Computed values

1. ordered Ga0.375Al0.625P0.125As0.875 in Pm: DFT-r2SCAN average distance from the Ga site to its 4 nearest neighbors 2.448 Å
2. In2Ga3P4Sb in Cm: DFT-r2SCAN average distance from the Ga site to its 4 nearest neighbors 2.431 Å